Simulation summary

OCH3-terminated α-cristobalite SiO2(101) (4.9 OCH3/nm²), N atom (in NH2; bonded to 2 H, and to C of the surface; accepting an H bond from O, donating an H bond to O) of reacted NH3 (split into CH5N (with CH3 from the slab, with no bond to the surface) and H (on O)), θ = 0.61 nm⁻² | r²SCAN on r²SCAN+rVV10 geometries (remark: other products may be lower) | net Bader charge of the nitrogen atom in the ground state: -1.19 e | QTAIM charge of N in the presence of the core hole, including the hole's charge: -1.20 e | adsorbate's uptake of Bader electrons in response to core ionisation (overstates the charge transfer): 0.45
amorphous oxide with a metal composition of In:Ga:Zn = 4:1:1, In atom (bonded to 6 O and 1 H; to 7 O without the defect; 2.14 Å from the defect) at an O vacancy holding one H (charge -1; as H on metal; the missing O was bonded to 3 In and 1 Zn; nearest metals In at 1.9 Å, Zn at 2.2 Å, In at 2.3 Å, In at 2.5 Å and Ga at 3.2 Å) | HSE06 on r²SCAN geometries (remark: such values missed their lab check, which had only other elements; a learned potential made the glass; it may ionize in a larger cell; metals trap two of the electrons, and in HSE06 such forms are almost never as stable as charge +1) | ¹¹⁵In quadrupole coupling C_Q (eQV_zz/h): -233 MHz